According to PBEsol, double perovskite Sr₂AlTaO₆ (remark: doubtful: two programs disagree under PBEsol) has a 193 nm extinction coefficient of 0.652.
According to PBEsol, Hf1 Se3 Sr1 (Amm2, #38) has a 193 nm extinction coefficient of 2.134.
According to SOGGA, RbAs4N3O6 (P6/mmm) has a 193 nm extinction coefficient of 1.389, a n_avg (long-wavelength limit, mean over directions) of 1.890 and a double refraction (ne − no) of -0.153.
According to PBEsol, BiAlCl6 (R-3) (remark: doubtful: two programs disagree under PBEsol) has a 193 nm extinction coefficient of 0.870.
At the rev-vdW-DF2 level, As4 Cs1 N3 O6 (P6/mmm, #191) shows a 193 nm extinction coefficient of 1.472.
According to PBEsol, ordered Mg₀.₄Hg₀.₆Se (I-4m2, #119) has a 193 nm extinction coefficient of 1.691.
At the SOGGA level, ordered TiRhSb₀.₇₅As₀.₂₅ (P-43m, #215) shows a 193 nm extinction coefficient of 2.133.
According to PBEsol, Al1 Na1 O8 W2 (P-3m1, #164) (remark: doubtful: two programs disagree under PBEsol) has a 193 nm extinction coefficient of 0.777.
At the PBEsol level, F4 O2 Rb2 Te1 (I4/m, #87) (remark: doubtful: two programs disagree under PBEsol) shows a 193 nm extinction coefficient of 0.157.
At the MS-B86bl level, Ba1 O3 Rh1 (P6₃/mmc, #194) (remark: doubtful) shows a 193 nm extinction coefficient of 1.132.
At the PBEsol level, Ca1 F6 Si1 (R-3, #148) shows a 193 nm extinction coefficient of 0.000.
According to rev-vdW-DF2, As1 Br1 Se1 (P3m1, #156) has a 193 nm extinction coefficient of 1.493.